Calculated properties

| Compound | Space group | Theory | Result |
|---|---|---|---|
| Y$_{2}$AsS | R$\bar{3}$m | DFT (PBEsol) | resistivity at 300 K of a square wire 8 nm wide 37.6 μΩ cm |
| rhombohedral NbCaN2 | #166 | DFT (PBEsol) | resistivity at 300 K of a square wire 8 nm wide 67.5 μΩ cm |
| TcRh4 | R-3m | DFT (PBEsol) | resistivity at 300 K of a square wire 8 nm wide 10.9 μΩ cm |
| CsCl-type OsHf | - | DFT (PBEsol) | resistivity at 300 K of a square wire 8 nm wide 26.9 μΩ cm |
| ScRhPd4H4 | Cmmm | DFT (PBEsol) | resistivity at 300 K of a square wire 8 nm wide 37.3 μΩ cm |
| Au$_{2}$SrKSb$_{2}$ | P$\bar{3}$m1 | DFT (PBEsol) | resistivity at 300 K of a square wire 8 nm wide 26.1 μΩ cm |
| ZnBePd$_{2}$ | P4/mmm | DFT (PBEsol) | resistivity at 300 K of a square wire 8 nm wide 13.2 μΩ cm |
| D022 Ga$_{3}$Nb | - | DFT (PBEsol) | resistivity at 300 K of a square wire 8 nm wide 52.7 μΩ cm |
| LaRuGe | P4/nmm | DFT (PBEsol) | resistivity at 300 K of a square wire 8 nm wide 54.1 μΩ cm |
| CrB-type VB | Cmcm | DFT (PBEsol) | resistivity at 300 K of a square wire 8 nm wide 20.6 μΩ cm |
| PtRuScLu | F$\bar{4}$3m | DFT (PBEsol) | resistivity at 300 K of a square wire 8 nm wide 19.9 μΩ cm |
| Pd$_{2}$SrAs$_{2}$ | I4/mmm | DFT (PBEsol) | resistivity at 300 K of a square wire 8 nm wide 28.5 μΩ cm |
| Ca$_{3}$NaN | R3m | DFT (PBEsol) | resistivity at 300 K of a square wire 8 nm wide 17.5 μΩ cm |
| PtKP | P2$_{1}$3 | DFT (PBEsol) | resistivity at 300 K of a square wire 8 nm wide 64.6 μΩ cm |
| GaCa$_{2}$Li | Fm$\bar{3}$m | DFT (PBEsol) | resistivity at 300 K of a square wire 8 nm wide 99.9 μΩ cm; product of density and phonon-limited resistivity at 300 K 173.6 μΩ cm g/cm³ |
| Ag$_{2}$LaSi$_{2}$ | I4/mmm | DFT (PBEsol) | resistivity at 300 K of a square wire 8 nm wide 31.3 μΩ cm |